{"compound": "LaAu", "space_group": "Cmcm", "method": "DFT-r2SCAN", "formation energy per atom [eV/atom]": -0.9}
{"compound": "monoclinic Si15N19", "space_group": "C2/m", "method": "DFT-r2SCAN", "effective mass of electrons [m_e]": 1.75}